Calculated properties

We ran r2SCAN+rVV10 on tetrakis(dimethylamido)hafnium adsorbed on a full inhibitor layer of 1,2,4-triazole (bound by triazole + OH* → C2H2N3* + H2O; 3.4 per nm²) on amorphous SiO2 with 4.1 OH per nm² (1.45 nm² cell) (remark: not checked against measurements; one patch of a glass that a learned potential made; the slab has a lower form) and found that its E$_{ads}$ of the molecule (negative = bound) is -1.06 eV.